1. Cs₂Cu₂TiTe₄ (space group C222, #21): the study of doping limits (r2SCAN+rVV10, against HSE06's band edges) n-type doping limit (E_CBM − E_F) 0.06 eV, E_pin(p-type) − E_VBM -0.06 eV
2. TiGeO₄ (space group Cmmm, #65): the study of doping limits (r2SCAN, against HSE06's band edges) n-type doping limit (E_CBM − E_F) -0.73 eV, E_pin(p-type) − E_VBM 0.98 eV, min(n-type doping limit below CBM, p-type doping limit above VBM) -0.73 eV